DFT results

2H-CuYO<sub>2</sub> in P6<sub>3</sub>/mmc | r²SCAN+D3(BJ) (remark: doubtful: it includes the strain energy of another functional's geometry) | formation energy -2.60 eV per atom
CuMgPI in Pmm2, neutral P vacancy defect, calculated in a cell of 32 atoms | LDA | density of states within about 0.4 eV of the Fermi level 0.246 states/eV per atom
intermetallic CoPt<sub>5</sub>Cu<sub>4</sub> in P4/mmm | EAM (force field) | shear modulus (Hill average) 55.06 GPa | Young's modulus (Hill average) 151.4 GPa | elastic constant C11 293.1 GPa | elastic constant C12 139.2 GPa | elastic constant C13 181.8 GPa | elastic constant C33 223.5 GPa
Ge<sub>3</sub>Bi<sub>2</sub>Te<sub>6</sub> in P1 | v2-sregTM | density of states within about 0.4 eV of the Fermi level 0.257 states/eV per atom
intermetallic Pt<sub>8</sub>Al in I4/mmm, (100)-oriented surface, t<sub>film</sub> = 12.4 Å | r2SCAN | density of states within about 0.2 eV of the Fermi level 1.043 states/eV per atom
intermetallic PtPdCu<sub>6</sub> in P4/mmm, neutral Pd antisite on the Cu site (next to 8 Cu, 2 Pd and 2 Pt), 32-site supercell, all Δμ = 0 relative to the elemental phases | r2SCAN | formation energy 0.17 eV
SrWO4 in C2/c, Ni substituting for W, 1 in 4 | B1WC | calculated widest gap near the Fermi level 2.217 eV | calculated gap between filled and empty levels 1.610 eV | net spin moment of the cell 4 μB | largest spin moment on one atom 1.278 μB
intermetallic Rh<sub>2</sub>CoSn in I4/mmm, (100)-oriented surface, t<sub>film</sub> = 4.0 Å | PBEsol+SOC | calculated band gap 0.00 eV
CsGaSe<sub>2</sub> (cesium gallium selenide) in C2/c, neutral Se vacancy defect, 32-site supercell, all Δμ = 0 relative to the elemental phases | HSE06 (remark: doubtful: it includes the strain energy of another functional's geometry) | formation energy 2.40 eV
intermetallic NaCaNi<sub>4</sub>In<sub>4</sub> in P-1 | HSE06 | bulk modulus 62 GPa
La2Pd6Zn in P-3m1, (0001) surface, 11.7 Å film | r2SCAN | density of states within about 0.2 eV of the Fermi level 0.170 states/eV per atom
Ir2RhCo3 in P3m1, (11-20) surface, 6.6 Å film | HSE06 (remark: doubtful: it includes the strain energy of another functional's geometry) | surface energy 2.43 J/m²
wolframite-type TaScO<sub>4</sub> in P2/c, Al-on-Ta substitution, 1 of 4 replaced | r2SCAN | net spin moment of the cell 2 μB | largest spin moment on one atom 0.740 μB
Ta2Se9 in P-1, neutral Se vacancy (site 4 of 9), 44-atom cell, Ta-rich | PET-OMat-S (machine-learned potential) (remark: doubtful: it includes the strain energy of another functional's geometry) | formation energy -0.37 eV
intermetallic Zr<sub>3</sub>TiVAg in I4/mmm | PBEsol (remark: doubtful) | volume 18.8 Å³ per atom
HfVSe<sub>4</sub> (hafnium vanadium selenide) in P2<sub>1</sub>/m, 2D sheet, 1 monolayer | HSE06+D3(BJ) (remark: doubtful: the cells may be in different spin or electronic states, so their differences needn't come from the stated change) | magnetic moment 0.19 μB per atom